{"formula": "NbFeB", "sg": "P-62m, No. 189", "xc": "DFT (PBE)", "E_f [eV/atom]": -0.6}
{"formula": "ScMgIn", "sg": "F-43m, No. 216", "xc": "r2SCAN meta-GGA", "E_f [eV/atom]": -0.2}
{"formula": "CuZrF₆", "sg": "I4/m, No. 87", "xc": "r2SCAN+rVV10", "E_f [eV/atom]": -3.2}
{"formula": "Y₄MgCu₂Bi", "sg": "I4/mcm, No. 140", "xc": "r2SCAN meta-GGA", "E_f [eV/atom]": -0.5}